The neutral N self-interstitial (N(i)) in tetragonal Sc2TiZnN [P4/mmm, no. 123] (vs. pure elements, 30 atoms/cell) was studied in r2SCAN, where its defect formation energy equals -2.64 eV.
Within LDA, the (10-10) surface of TlNO2 [P3121] (6.4 Å film) is found to have a computed Eg^dir of 1.666 eV.
The (10-10) surface of La2PdAl6 [P-3m1] (10.5 Å film) was studied in HISS, where its vacuum work function equals 3.03 eV.
Within HSE06, triclinic Sc2SbAsO8 [P-1, no. 2] is found to have a computed Eg of 3.89 eV.
a hexagonal CrAl3(0001) slab [P63/mmc, no. 194] (6.8 Å thin film) was studied in LDA, where its vacuum work function equals 4.60 eV.
rhombohedral MoB2 was studied in HSE06, where its DOS within ~0.4 eV of EF equals 0.253 states/eV per atom.
Within PBEsol, a tetragonal PdAg2(0 0 1) slab [I4/mmm, no. 139] (11.8 Å thin film) is found to have an E_surf of 1.17 J/m2.
A neutral vacancy on the H sublattice (V(H)) (site 2 of 2) in orthorhombic BaH4P2O8 [Pccn, no. 56] (60-atom simulation cell) was studied in HLE17, where its M_tot per cell equals 1 Bohr magnetons and its max. atomic spin moment ms equals 0.549 Bohr magnetons.
Within r²SCAN+rVV10, orthorhombic Sr2CuO3 [Immm, no. 71] is found to have a DOS within ~0.4 eV of EF of 0.125 states/eV per atom.
Within PBEsol, Al substituting for Mn in In2CuMnS4 [I-42m] (1 in 4) is found to have a substitution energy of -0.13 eV.
Within MACE-MPA-0 (machine-learned potential), tetragonal VW2Ge3Si3 [I4mm, no. 107] is found to have a C44 of 119.1 GPa, a polycrystalline Poisson's ratio ν (Hill average) of 0.217, a longitudinal sound speed in the polycrystalline material of 6.218 km s⁻¹, an aggregate shear-wave velocity VS of 3.738 km s⁻¹ and a Debye temperature from elastic constants of 508.3 K.
Within PBEsol, cubic PdNiSb [F-43m, no. 216] is found to have a volume per atom of 16.8 Å³/atom.
triclinic In6Al2P5As3 [P1, no. 1] was studied in r2SCAN, where its lattice parameter along the a axis equals 4.144 angstrom, its cell parameter along the b axis equals 7.184 angstrom and its lattice constant c equals 14.40 angstrom.
Within HISS, monoclinic FePd4Co3Pt [Cm, no. 8] is found to have a computed Eg of 0.00 eV.
The (100) surface of Ti4CuBi2 [I4/mcm] (10.5 Å film) was studied in HISS, where its vacuum work function equals 4.36 eV.
Within HSE06, SrMgH4 [Cmc21] is found to have a volume per atom of 12.4 Å³/atom.
a hexagonal Ca3Mg3In2Ga(10-10) slab [P-62m, no. 189] (13.7 Å thin film) was studied in HSE06 (remark: doubtful: it includes the strain energy of another functional's geometry), where its E_surf equals 0.86 J/m2.
Within PBEsol, a neutral Ta vacancy (next to 4 Mo and 4 Ta) in Ta3Mo [Fm-3m] (32-atom cell) is found to have a DOS within ~0.4 eV of EF of 1.007 states/eV per atom.
trigonal Fe7GaAl4 [P-3m1, no. 164] was studied in PBEsol, where its incompressibility equals 154 GPa.
Within r²SCAN+D3(BJ), the (110) surface of ZrCu2Zn [Fm-3m] (10.8 Å film) is found to have a vacuum work function of 4.01 eV.
Within PBEsol, orthorhombic Cu3Ag3Sn2 [Pmm2, no. 25] is found to have a volume per atom of 16.1 Å³/atom.
An Au substitutional on Mg (Au(Mg)) in chalcopyrite MgSiP2 (1/16 substitution) was studied in TASK, where its M_tot per cell equals 0.987 Bohr magnetons and its max. atomic spin moment ms equals 0.191 Bohr magnetons.
Within PBEsol, tetragonal SrRh2Sn2 [P4/nmm, no. 129] (remark: without LO-TO splitting) is found to have a highest phonon wavenumber at q = 0 (without LO–TO splitting) of 213 1/cm.
Within rVV10, a neutral vacancy on the Se sublattice (V(Se)) in monoclinic NbWS3Se [Pm, no. 6] (36-atom simulation cell) is found to have a DOS within ~0.4 eV of EF of 0.400 states/eV per atom.
Within r2SCAN, a neutral vacancy on the Cu sublattice (V(Cu)) (next to 8 Al and 3 Cu) in trigonal Ni2Cu4Al9 [P-3m1, no. 164] (vs. pure elements, 45 atoms/cell) is found to have a defect formation energy of 0.77 eV.
Within PBEsol+SOC, the (110) surface of DyAg2In [Fm-3m] (4.9 Å film) is found to have a max. atomic spin moment ms of 4.373 Bohr magnetons and a magnitude of the largest atomic orbital magnetic moment of 2.744 Bohr magnetons.
Within r2SCAN, a neutral vacancy on the As sublattice (V(As)) in tetragonal MgAu5As [P4/mmm, no. 123] (28-atom simulation cell) (remark: doubtful) is found to have a DOS within ~0.4 eV of EF of 0.309 states/eV per atom.
a monoclinic ScZr2Au6(0 1 0) slab [C2/m, no. 12] (15.3 Å thin film) was studied in r2SCAN, where its DOS within ~0.2 eV of EF equals 0.433 states/eV per atom.
Within LDA, monoclinic In4GaAs2N3 [C2/m, no. 12] (remark: doubtful: it includes the strain energy of another functional's geometry) is found to have a mixing energy relative to In4GaN5 and In4GaAs5 in the I4/m structure of 202.5 meV atom⁻¹.
tetragonal Zr4CoPt [P4/mcc, no. 124] was studied in LDA, where its DOS within ~0.4 eV of EF equals 1.193 states/eV per atom.
Within r2SCAN, orthorhombic Sr4HfTiO8 [Cmmm, no. 65] is found to have a volume per atom of 14.4 Å³/atom.
Within LDA, a S substitutional on Se (S(Se)) (site 1 of 2) in 3R-NbSe2 (1/32 substitution) (remark: doubtful: it includes the strain energy of another functional's geometry) is found to have a substitution energy of -0.49 eV.